DFT results

Task: estimate the CAM-B3LYP result for MnNaCs₂H₆ [P3̄m1] (120° magnetic spiral).
Answer: largest atomic spin magnetic moment 2.098 Bohr magnetons and E − E(FM start) -0.029 meV per Mn atom

Task: estimate the HSE06 result for KYNiCl6 [P312].
Answer: largest atomic spin magnetic moment 1.617 Bohr magnetons

Q: What does EV93 give for CmO2 [Fm-3m] (-1% biaxial strain in the (111) plane)?
A: The largest atomic spin magnetic moment is 6.286 Bohr magnetons.

Q: What does HISS give for InFe₇N₂ [Fm3̄m] (under biaxial strain of +0.75% in the (001) plane)?
A: The largest atomic spin magnetic moment is 3.081 Bohr magnetons.

Q: What does MVS give for ZnMnLa₂As₂S₂ [P4̄m2] (under biaxial strain of +1% in the (100) plane)?
A: The largest atomic spin magnetic moment is 4.143 Bohr magnetons.

Q: What does r2SCAN give for MnRbCsCl₄Br₂ [I4̄m2] (using the CsKMnCl₄Br₂ cell parameters)?
A: The largest atomic spin magnetic moment is 3.134 Bohr magnetons.

Q: What does r²SCAN+rVV10 give for Mo₂Br₇Cl [Cm]?
A: The largest atomic spin magnetic moment is 0.795 Bohr magnetons.

Q: What does HSE06 give for RuTi2O6 [P312] (+1.5% biaxial strain in the (0001) plane)?
A: The largest atomic spin magnetic moment is 1.461 Bohr magnetons.

Q: What does DD-r²SCANH give for MnMgTeO₆ [P312] (remark: not the ground state)?
A: The largest atomic spin magnetic moment is 2.910 Bohr magnetons.

Q: What does HSE06 give for fluorite-type AmO₂ (biaxially strained by +2.25% in the (001) plane, cell otherwise fixed)?
A: The largest atomic spin magnetic moment is 4.790 Bohr magnetons, the strain energy Es is -63.04 meV/atom and the average of the two in-plane principal stresses (tension taken as positive) is 10.43 GPa.

Task: estimate the WC result for WNiPb₂O₆ [C2/m].
Answer: largest atomic spin magnetic moment 1.586 Bohr magnetons

Task: estimate the r2SCAN result for FeIr2Zn [R-3m] (spins tetrahedral).
Answer: largest atomic spin magnetic moment 3.143 Bohr magnetons